Calculated properties

* (110)-oriented aluminum with 4.4 × 10¹⁴ chlorine atoms/cm² added to its bare surface, recoil ejection of AlCl from the surface, kick along the outward normal to the group fragment of 1 Al and 1 Cl as a whole with ligands that it shared with its neighbours, which has 7 Al-Al, 1 Al-Cl and 1 Cl-Al bonds to the surface and whose Al lies 2.12 Å below the highest atom, 0.90 nm² cell at 0 K, one trajectory after a recoil of 3.208 eV: r2SCAN molecular dynamics greatest force pulling the fragment of 1 Al and 1 Cl back 2.42 eV/Å, rise of the fragment of 1 Al and 1 Cl at the greatest force 0.60 Å, angle of its flight from the normal (as the fragment of 1 Al and 1 Cl comes clear) 15 degrees, kinetic energy of its lateral motion (as the fragment of 1 Al and 1 Cl comes clear) 0.01 eV, kinetic energy of its rotation and vibration (as the fragment of 1 Al and 1 Cl comes clear) 0.13 eV, kinetic energy of the slab (as the fragment of 1 Al and 1 Cl comes clear) 0.40 eV